Nb₄SnC₂S (P6̄m2) by r2SCAN meta-GGA -> unscreened plasma frequency 4.93 eV, √⟨v_F²⟩ 6.15 ×10⁵ m/s, product of resistivity and mean free path 13.4 ×10⁻¹⁶ Ω m², lowest Drude plasma frequency 3.35 eV, ω_p,max 5.55 eV, ρλ product along the best axis 10.5 ×10⁻¹⁶ Ω m²
Sc₆Sn₂N (Fm3̄m) by r2SCAN meta-GGA -> Sc–N nearest-neighbor distance 2.23 Å, Sc–Sn nearest-neighbor distance 3.17 Å